Calculated properties

formula	space group	case	theory	remark	result
ordered W0.5Mo0.5Se2	P-6m2, #187	(0001)-plane biaxial strain: +4.5%	vdW-DF-C09	-	frequency of the lowest Γ-point optical mode (negative values denote imaginary frequencies) 19.26 cm-1
In2GaAlO6	R3	-	PBEsol	-	frequency of the lowest Γ-point optical mode (negative values denote imaginary frequencies) 138.1 cm-1; average high-frequency dielectric constant 4.432; polarization-averaged long-wavelength refractive index 2.105; birefringence (ne − no) -0.007
LiScS2	P3m1, #156	lattice fixed to that of LiAlS2	PBEsol	-	frequency of the lowest Γ-point optical mode (negative values denote imaginary frequencies) -51.21 cm-1
β-NiAl	-	(111)-plane biaxial strain: +0.8%	EAM (force field)	-	frequency of the lowest Γ-point optical mode (negative values denote imaginary frequencies) 311.8 cm-1
1T-TiTe2	P-3m1	-	LDA	-	frequency of the lowest Γ-point optical mode (negative values denote imaginary frequencies) 103.5 cm-1
Pb3CdSeTe3	Pmmm, #47	ε = -3.6% along [010], all other strain components zero	PET-OMat-S (machine-learned potential)	-	frequency of the lowest Γ-point optical mode (negative values denote imaginary frequencies) 11.86 cm-1
YInB2N4	Cm, #8	-	PBE	-	frequency of the lowest Γ-point optical mode (negative values denote imaginary frequencies) 68.98 cm-1
ordered Si0.5Ge0.5	I-4m2, #119	-	WC	-	frequency of the lowest Γ-point optical mode (negative values denote imaginary frequencies) 79.64 cm-1
HfMo5N6	C2/m, #12	-	PET-OMAD-S (machine-learned potential)	-	frequency of the lowest Γ-point optical mode (negative values denote imaginary frequencies) 119.1 cm-1
ZrCoP	F-43m, #216	-	MACE-MPA-0 (machine-learned potential)	-	frequency of the lowest Γ-point optical mode (negative values denote imaginary frequencies) 245.3 cm-1
calcite-type FeBO3	R-3c	-	CHGNet 0.3.0 (machine-learned potential)	not the ground state	frequency of the lowest Γ-point optical mode (negative values denote imaginary frequencies) 140.8 cm-1
ordered AlAs0.5Sb0.5	R3m, #160	uniaxial [0001] strain of -4.5%	PBEsol	-	frequency of the lowest Γ-point optical mode (negative values denote imaginary frequencies) 49.02 cm-1
Ti2C	R-3m	-	PBEsol	-	frequency of the lowest Γ-point optical mode (negative values denote imaginary frequencies) 273.0 cm-1
AgYF2I2	R3m, #160	-	PBE+D3(BJ)	-	frequency of the lowest Γ-point optical mode (negative values denote imaginary frequencies) 14.06 cm-1
2H-SnS2	P-3m1, #164	(0001)-plane biaxial strain: +0.5%	LDA	-	frequency of the lowest Γ-point optical mode (negative values denote imaginary frequencies) 202.5 cm-1
ordered Sc0.5Al0.5N	P4/mmm, #123	(001) biaxial strain, ε∥ = +2%, ε⊥ = 0	PBE	-	frequency of the lowest Γ-point optical mode (negative values denote imaginary frequencies) -83.15 cm-1
TaWS4	-	sheet, uniaxial ΔL/L0 = +1.5% along the in-plane direction orthogonal to a shortest lattice vector	PBEsol	-	frequency of the lowest Γ-point optical mode (negative values denote imaginary frequencies) 111.2 cm-1
Cd2MgMoO6	I4/m, #87	-	PET-OMat-S (machine-learned potential)	-	frequency of the lowest Γ-point optical mode (negative values denote imaginary frequencies) -155.9 cm-1
CsCl-type CaTl	Pm-3m, #221	applied [001]–[110] shear of +3.38%	PBE	-	frequency of the lowest Γ-point optical mode (negative values denote imaginary frequencies) 114.5 cm-1
AsTe	Fm-3m, #225	(001)-plane biaxial strain: +0.5%	PBEsol	-	frequency of the lowest Γ-point optical mode (negative values denote imaginary frequencies) 148.1 cm-1
B2 ScAl	Pm-3m	-1% biaxial strain in the (001) plane	PBEsol	-	frequency of the lowest Γ-point optical mode (negative values denote imaginary frequencies) 291.8 cm-1
Th3Si2	P4/mbm, #127	(100)-plane biaxial strain: +1%	r2SCAN	-	frequency of the lowest Γ-point optical mode (negative values denote imaginary frequencies) 65.00 cm-1
Zn4SnSiO8	I-4	-	r2SCAN	-	frequency of the lowest Γ-point optical mode (negative values denote imaginary frequencies) 81.21 cm-1
LiCuMn2O4	P-1	-	PBE	-	frequency of the lowest Γ-point optical mode (negative values denote imaginary frequencies) -69.73 cm-1